First-principles data

Crystal & Symmetry & System & Theory & Remark & Result \\
\hline
Mn2FePtPd2 & P4mm & - & LDA+SOC & not the ground state & density of states within about 0.2 eV of the Fermi level 0.780 states/eV per atom; largest spin moment on one atom 3.604 μB; largest orbital moment on one atom, in size 0.062 μB \\
tetragonal Sc4BAs2 & I4/mmm & in the unit cell of Sc4BSb2 & PBEsol & - & density of states within about 0.2 eV of the Fermi level 0.726 states/eV per atom \\
Zr8Nb & I4/mmm & - & PBEsol & - & density of states within about 0.2 eV of the Fermi level 1.417 states/eV per atom; shear modulus (Hill average) 26.19 GPa; Young's modulus (Hill average) 72.17 GPa; elastic constant C11 125.7 GPa; elastic constant C12 97.39 GPa; elastic constant C13 76.37 GPa \\
trigonal TaOsAgO6 & P312 & (0001) plane strained biaxially by +1% & HSE06 & - & density of states within about 0.2 eV of the Fermi level 0.108 states/eV per atom; spin polarisation near the Fermi level 100 %; largest spin moment on one atom 1.764 μB \\
PdCo2PtGe2 & P3m1 & - & HSE06 & - & density of states within about 0.2 eV of the Fermi level 0.469 states/eV per atom \\
tetragonal TaCu & P4/mmm & - & r2SCAN & - & density of states within about 0.2 eV of the Fermi level 0.824 states/eV per atom; energy relative to the CsCl type structure -53.67 meV/atom \\
tetragonal Sr2Pt4Ga3Al & P-4m2 & uniaxial [001] strain of -1% & MGGAC & - & density of states within about 0.2 eV of the Fermi level 0.519 states/eV per atom \\
rock-salt GaTe & Fm-3m & -0.5% uniaxial strain along [110] & HSE06 & - & density of states within about 0.2 eV of the Fermi level 0.387 states/eV per atom; mean Fermi velocity 11.65 10⁵ m/s \\
Ta3Cu5 & P4/mmm & +1.6% biaxial strain in the (001) plane & PBEsol & - & density of states within about 0.2 eV of the Fermi level 0.891 states/eV per atom; mean in-plane stress, positive in tension 2.592 GPa \\
tetragonal Ta3Nb2Rh & P4/mmm & (001) plane strained biaxially by -0.75% & PBEsol & - & density of states within about 0.2 eV of the Fermi level 0.826 states/eV per atom; energy relative to the unstrained cell 2.143 meV/atom; mean in-plane stress, positive in tension -2.419 GPa \\
Sn3Ge & I-42d & on the lattice of InSn3 & PBEsol & - & density of states within about 0.2 eV of the Fermi level 0.526 states/eV per atom \\
monoclinic Ba3Ga4Pb2 & C2/m & - & vdW-DF & - & density of states within about 0.2 eV of the Fermi level 0.404 states/eV per atom \\
tetragonal UCo5Si3 & P4/mmm & - & PBEsol+SOC & doubtful & density of states within about 0.2 eV of the Fermi level 1.814 states/eV per atom; largest spin moment on one atom 1.099 μB; largest orbital moment on one atom, in size 0.096 μB \\
tetragonal Rh5Zn4Al & P4/mmm & - & SCAN+rVV10 & - & density of states within about 0.2 eV of the Fermi level 0.447 states/eV per atom \\
hexagonal ScPdGa & P63/mmc & - & WC+SOC & - & density of states within about 0.2 eV of the Fermi level 0.453 states/eV per atom \\
tetragonal Cs2AgGeBr5Cl & I4mm & in the unit cell of Cs2AgPbBr5Cl & HSE03 & - & density of states within about 0.2 eV of the Fermi level 0.176 states/eV per atom \\